Simulation summary

compound  space group  system  functional  result
ordered Sn<sub>0.6</sub>Si<sub>0.3</sub>Ge<sub>0.1</sub>  R3m  at 6 GPa  r2SCAN  ΔV/V -8.386 %
Pb<sub>4</sub>CGe<sub>3</sub>  P-4m2  under biaxial strain of +3% in the (001) plane  MACE-MPA-0 (machine-learned potential)  lowest ω<sub>opt</sub>(Γ) (< 0 if imaginary) 30.91 1/cm
Ni-Ru-Cu compound NiRu<sub>3</sub>Cu<sub>8</sub>  P-3m1  -  PBEsol+SOC  electronic DOS in a window of about ±0.4 eV centered on the Fermi energy 0.749 states/eV per atom
Ti<sub>2</sub>ZrS<sub>3</sub>Se<sub>3</sub>  P3m1  at 2 GPa  optB88-vdW  theoretical band-gap energy 0.00 eV